DFT results

According to r²SCAN+rVV10, (100)-(2×1) Si0.5Ge0.5 with a single H on each dimer atom, having adsorbed 3.3 HF per nm² (1.23 nm² cell) (remark: a rebuilt layer, which a real surface needn't reach; from a provisional projection; one random arrangement of the alloy) has an average ICOHP per intact back bond to Ge or Si prior to modification, for surface Si subsequently coordinated by 1 added H of -5.39 eV and a mean ICOHP of the retained back-bonds between surface Si bound to 1 newly introduced H and its Ge and Si neighbours, following modification of -5.53 eV.